Calculated properties

Within r²SCAN+U, V3Zn2O8 in P1, No. 1 (for T = 600 K) is found to have a median mean free path of heat-carrying phonons of 33 nm, a thermal-conductivity-weighted median phonon group velocity of 3.6 km/s and a median phonon lifetime (heat-carrying modes) of 9.4 ps.